compound, space group, case, theory, remark, valence band maximum below the vacuum level [eV]
Al2AsP(11-20) slab, No. 160, thickness t = 11.8 Å, PBEsol, -, 5.51
SnGe2N4, P21/m, "(010) surface, 4.8 Å film", HSE06@PBE, -, 6.67
Sb4Se3Te3(010) slab, No. 12, thickness t = 8.3 Å, LDA, -, 4.90
PbSSeSn, -, two-dimensional crystal, HSE06@PBE, doubtful, 4.87
SiGe, Imm2, "(010) surface, 3.9 Å film, hydrogen-capped", PBE, -, 5.00
Bi2S3Sb2Te3, -, two-dimensional crystal, PBE+D3(BJ), -, 5.41
N3Sc2Y(001) slab, No. 63, thickness t = 4.7 Å, r2SCAN, -, 3.20
yttrium(III) oxide (Y2O3), No. 60, "(010) surface plane, thickness t = 8.7 Å", PBE, -, 5.30
CaCd2P2, P-3m1, "(11-20) surface, 4.3 Å film", PBE+D3(BJ), -, 4.66
Cl2HfN2Zr, No. 160, "two-dimensional crystal, thickness of 2 layers", PBE+D3(BJ), -, 6.58
SSeSn, No. 11, "two-dimensional crystal, thickness of 2 layers", HSE06@PBE, -, 6.57
phenacite-type germanium(IV) nitride(0001) slab, -, thickness t = 4.7 Å, PBE0@PBE, -, 7.31